{"compound": "MgZnTe2", "space_group": "P-4m2", "system": "Mg vacancy, in the growth that favours it most", "method": "r2SCAN+rVV10 with HSE06 band edges", "remark": "further charges may be stable", "formation energy with Fermi level in mid gap [eV]": 1.08}
{"compound": "magnesium zinc selenide (MgZn3Se4)", "space_group": "P-43m, cubic", "system": "Sm_Zn center, under the most favorable growth conditions for the defect", "method": "r2SCAN with HSE06 band edges", "formation energy with Fermi level in mid gap [eV]": 1.02}
{"compound": "BiTeI", "space_group": "P2_1/m, monoclinic", "system": "V_Bi center, host decomposition products as atomic reservoirs", "method": "r2SCAN+rVV10 with HSE06 band edges", "formation energy with Fermi level in mid gap [eV]": 1.87}
{"compound": "barium calcium silicide (Ba3CaSi2)", "space_group": "Ibam, orthorhombic", "system": "La_Ca center, under the most favorable growth conditions for the defect", "method": "r2SCAN with HSE06 band edges", "remark": "further charges may be stable", "formation energy with Fermi level in mid gap [eV]": -0.10}
{"compound": "AgCdInS3", "space_group": "Cm", "system": "S vacancy, site 2a at 0.5 0 0.25, in the growth that favours it most", "method": "r2SCAN+rVV10 with HSE06 band edges", "formation energy with Fermi level in mid gap [eV]": 1.45}
{"compound": "Cd4OS3", "space_group": "Pmn2_1, orthorhombic", "system": "V_Cd center, 4b (0.23 0.68 0.0), allowed μ_i giving the lowest defect E_form", "method": "r2SCAN with HSE06 band edges", "formation energy with Fermi level in mid gap [eV]": 3.25}
{"compound": "wurtsalt ZnZrN2", "system": "C_N center, at (x, y, z) = (2/3, 1/3, 0.19), Wyck. 1c, with the crystal's decomposition products as atomic reservoirs", "method": "r2SCAN with HSE06 band edges", "remark": "further charges may be stable", "formation energy with Fermi level in mid gap [eV]": 1.95}
{"compound": "CsGaSe3", "space_group": "P21/c", "system": "Cs vacancy, in the growth that favours it most", "method": "r2SCAN+rVV10 with HSE06 band edges", "remark": "further charges may be stable", "formation energy with Fermi level in mid gap [eV]": 0.25}